compound; space group; system; method; result
cubic Ni-Ti-In compound Ni2TiIn(331) surface; Fm-3m; ISPIN = 1; DFT-PBEsol; surface energy σ 1.93 J m⁻²
orthorhombic SiTe3; Pnma; -; r2SCAN+rVV10; mean atomic volume 33.5 Å³ per atom